Simulation summary

monoclinic HfO2 (P21/c), Mg on Hf's site next to Ta on Hf's site, charge -2, spin 1/2, about C1 symmetry, nucleus: Hf with 7 O at 2.05 to 2.24 Å, 3.43 Å from the atom with the most spin by DFT-HSE06 (remark: hardly checked against measurements for such a metal; the isotropic part lacks core polarization) -> ¹⁷⁷Hf isotropic hyperfine parameter a_iso 20.1 MHz, axial part (A∥ − A_iso)/2 of the ¹⁷⁷Hf hyperfine tensor -0.34 MHz